First-principles data

PBEsol gives the band of the bend of OH bonded to Si (mixed with the Si-O stretch of OH bonded to Si; motion of the slab's own bonds; 3 modes per cell) at the reacting site before the step O-H* + Si(nPr)(OMe)3 → O-Si(OMe)3* + C3H8 on α-cristobalite SiO2(101) slab bearing 4.9 single silanols (≡Si-OH) per square nanometer of surface (1.6 nm² surface cell) (remark: not checked against measurements) an out-of-plane IR intensity per cell of 37 km/mol.
r2SCAN+rVV10 predicts that the band of the antisymmetric C-H stretch of CH2 bonded to C and Si (mixed with the antisymmetric C-H stretch of CH2 bonded to two C; one mode per cell) at the reacting site after the step Si-H* + Si(nPr)(OMe)3 → Si-Si(nPr)(OMe)2* + MeOH on H-terminated Si(100)-(2×1) (one H per dimer atom) (1.2 nm² surface cell) (remark: not checked against measurements; the product may have lower forms) has an out-of-plane IR intensity per cell of 5.4 km/mol.
r2SCAN+rVV10 gives the band of the antisymmetric N-C stretch of CH2 bonded to C and N (mixed with the rock of CH3 bonded to C; one mode per cell) at the reacting site before the step O-SiH2(NEt2)* + H2O → O-SiH2(OH)* + HNEt2 (earlier: SiH2(NEt2)2 binds at O-H and loses NEt2 as HNEt2) on amorphous InGaZnO4 with 6.9 OH per nm² (1.2 nm² cell) (remark: not checked against measurements; one small patch, and a learned potential made the glass) an out-of-plane IR intensity per cell of 15 km/mol.
HSE06-D3(BJ) predicts that the band of the C-H stretch of CH bonded to two C and Ru (5 modes per cell) at the reacting site after the step N-H* + RuCp2 → N-Ru(C5H5)* + CpH on β-Si3N4(0001) with 6.0 NH2 and 6.0 NH per nm² (1.5 nm² cell) (remark: not checked against measurements; the product may have lower forms) has an out-of-plane IR intensity per cell of 2.9 km/mol.
rev-vdW-DF2 gives the band of the antisymmetric C-H stretch of CH3 bonded to three Ru (2 modes per cell) at the reacting site after the step SiMe3* → SiMe2* + Me* (earlier: SiMe3(NMe2) dissociates at its bond to NMe2) on clean Ru(0001) surface (1.0 nm² surface cell) (remark: not checked against measurements; the product may have lower forms) an out-of-plane IR intensity per cell of 0.1 km/mol.